Computed values

monoclinic Mg3ZnGa4 (#12) / DFT (r2SCAN) / E_form -0.05 eV per atom